formula, space group, functional, lowest optical phonon at the zone centre (negative if imaginary) [cm⁻¹]
In7N2P5, "I-4m2, #119", PET-OMat-S (machine-learned potential), 40.92
Hf8Ir4As3P, Cm, PET-OMat-S (machine-learned potential), 71.99
Hg2Mg2S3Se, "R3m, #160", PET-OMAD-S (machine-learned potential), 20.18
CuFe4Ta5, "P4/mmm, #123", PET-OMat-S (machine-learned potential), 42.46
InAlPSb, "Pm, #6", MACE-MPA-0 (machine-learned potential), 40.13
Nb8Co4SnSb3, Cm, PET-OMat-S (machine-learned potential), 67.90
HgAl2O4, P-42m, DFT-PBEsol, 56.39
Hf2CuBiN4, "Cmcm, #63", PET-OMat-S (machine-learned potential), -96.98